Simulation summary

Calculations on the reaction Si-O + HCl → Si-Cl + H-O of one molecule with one Si-O bond in amorphous MgSiO3 (at one 1.6 Å bond picked as typical, with the attacked Si bonded to 4 O, and the leaving O to 1 Si and 2 Mg at angles of 103° and 137° to the bond) with r²SCAN+rVV10 (remark: a learned potential made the glass; other bonds change too; the molecule splits at another bond first; counted from a lower form of the glass) yield a ZPE correction to ΔE_rxn (relative to the separated gas molecule and glass) of 0.15 eV.

Calculations on a C atom (in C6H18AlN3; bonded to 3 H and N; C-N 1.46 Å; one of 4 alike) of reacted Al(NMe2)3 (inserted into a surface Ge-Si bond) on (2×1)-reconstructed Si0.5Ge0.5(100) with each dimer atom capped by a single H (surface concentration Γ = 0.82 nm⁻²) with r²SCAN ΔSCF on r²SCAN+rVV10 geometries (remark: its lab check passed, but had no case like this; one random arrangement of the alloy; other products may be lower) yield a C 1s core-level binding energy (CLBE, from the surface's pre-adsorption vacuum level, aligned to one measured peak) of 289.75 eV.

Calculations on the cleavage reaction N2H4(a) → 2 NH2(a) on the N(CH3)2-covered Mo(110) facet (2.7 N(CH3)2 per square nanometre) (surface cell area 1.12 nm²) with optB88-vdW//rev-vdW-DF2 (remark: the same calculation in rev-vdW-DF2 missed its lab check on clean surfaces' barriers; any barrier to entering the layer is left out) yield a saddle-point energy with respect to the gaseous reactant of -1.23 eV.

With HSE, we obtain for an N dangling bond (backed by two Si) with added F near the interface of Si2N2O on Si(001) (3.2 Å into the amorphous Si2N2O from interface 2) (remark: one site in one model; shallow levels aren't counted; a lower structure may be missing) a charge state of lowest formation energy over the whole Si band gap of 0.00 e.

With PBEsol on r²SCAN geometries, we obtain for the recoil ejection of O from the surface of β-Si3N4(10-10), initially bare, with 2 N replaced by 3 O at 0.8 per nm² (PKA: outermost O with 2 O–Si bonds to the surface, direction: outward normal, cell: 1.32 nm², temperature: 0 K) (remark: not checked against measurements) a frozen-geometry removal energy E_rem of neutral O of 8.77 eV.

Calculations on interstitial Mg in ZnInGaO4 in R3m (ordered model, charge +2) with r²SCAN + T-matrix (remark: not checked against measurements; the defect's scattering is probably a little low; a charged defect's resonance can depend on the cell's size; the real, disordered material conducts heat much less well) yield a lowest resonance frequency in phonon scattering from the phase shifts, including broad resonances of 2.6 THz.

Calculations on the reaction SiH2(NHtBu)2 → SiH2(NHtBu)* + NHtBu* (dissociative adsorption) on TiN(100) surface without adsorbates (1.16 nm² surface cell) with r²SCAN+rVV10 (remark: its electronic state is in doubt; the saddle may be that of another motion) yield a R(Si-N) in the transition-state geometry, bond broken of 3.53 Å and a lower bound on the imaginary frequency of the transition state of 93 cm⁻¹.

With RPBE//r²SCAN+rVV10, we obtain for the reaction NH2* + H2O → OH* + NH3 (surface group's replacement) on amorphous Si2N2O with 1.7 NH2, 3.4 OH and 3.4 NH per nm² (1.18 nm² supercell) (remark: not checked against measurements; one patch of a glass that a learned potential made) an E_ads before reaction (negative = bound) of -0.28 eV and a reaction energy from separated reactants to separated products at the most favorable site found of -0.48 eV.